formula, symmetry, system, theory, result
tetragonal SrCaNb₂O₆, I4̄2m, -, GGA-PBEsol, lowest q = 0 optical phonon frequency ν_opt (minus sign if imaginary) -94.50 cm⁻¹
orthorhombic LaCrS₃, Pnma, "(001) facet, 13.0 Å film", HISS, VBM depth below vacuum 5.36 eV